First-principles data

1. rock-salt NaH, +1% biaxial strain in the (001) plane: PBEsol lowest zone-centre optic mode frequency (negative when imaginary) 485.1 cm-1, orientationally averaged electronic relative permittivity εr,∞ 3.258, long-wavelength index of refraction (isotropic average) 1.805, birefringence (ne − no) -0.009; vs experiment: unstrained NaH (Fm-3m): refractive index 1.47 (at 589 nm, 298 K)